DFT results

[HSE06] CsNbP2O8 (C2/m), neutral P interstitial, 36-atom cell: calculated widest gap near the Fermi level = 2.972 eV, calculated gap between filled and empty levels = 0.495 eV, net spin moment of the cell = 1 μB, largest spin moment on one atom = 0.472 μB
[HSE06] Ga14Se7BiTe13 (P1): calculated widest gap near the Fermi level = 1.587 eV, calculated gap between filled and empty levels = 0.000 eV